{"compound": "amorphous form of InGaZnO4", "system": "In atom (bonded to 5 O; 3.20 Å from the defect) at an O vacancy with one H 2.2 Å away (charge -1; as H on metal; the missing O was bonded to 1 In, 1 Ga and 1 Zn; the metals nearest to the vacant site are In at 1.6 Å, Ga at 1.7 Å, Zn at 2.5 Å, Zn at 2.7 Å and Ga at 3.7 Å)", "method": "DFT (r2SCAN)", "remark": "such values missed their lab check, which had only other elements; a learned potential made the glass; metals trap two of the electrons, and in HSE06 such forms are almost never as stable as charge +1", "quadrupole coupling C_Q of ¹¹⁵In [MHz]": -224, "field-gradient asymmetry η": 0.40}
{"compound": "ZrSiO4", "space_group": "I41/amd", "system": "F on O's site next to a vacancy of Zr, in its lowest form at each charge", "method": "DD-r²SCAN", "remark": "not checked against measurements", "relaxation volume (charge -1, Fermi level at the valence band top) [Å³]": 4.2, "relaxation volume (charge -1, Fermi level at the conduction band bottom) [Å³]": -0.1, "slope of the formation energy with tensile biaxial strain in the (001) plane (charge -1, Fermi level at the valence band top) [meV/%]": -12, "slope of the formation energy with tensile strain under uniaxial stress along [100] (charge -1, Fermi level at the valence band top, minimum over orientations) [meV/%]": -70, "slope of the formation energy with tensile strain under uniaxial stress along [100] (charge -1, Fermi level at the valence band top, maximum over orientations) [meV/%]": 59}
{"compound": "β-Si3N4", "system": "silicon antisite on the nitrogen site neighboring a hafnium atom occupying a silicon lattice site, -2 charge state, spin-1/2, at the N site with 3 Si neighbors at an average distance of 1.74 Å, near-C1 symmetry", "method": "PBEsol on HSE06 geometries", "net spin on all the Hf atoms [electrons]": 0.17, "net spin on all the N atoms [electrons]": 0.29, "net spin on all the Si atoms [electrons]": 0.54}
{"compound": "aqueous conversion of [Hg(C3H2O4)(OH)(H2O)]⁻ (T-shaped, singlet, ligand bound by 1 carboxyl O) to [Hg(C3H2O4)(OH)]⁻ (T-shaped, singlet, ligand bound by 2 carboxyl O)", "system": "balanced by liquid water; ligand, in any protonation state: malonate", "method": "r²SCAN-D4/SMD//B3LYP-D4 with no outer waters", "remark": "not checked against measurements", "standard Gibbs energy change at 25 °C [kJ/mol]": 6.4}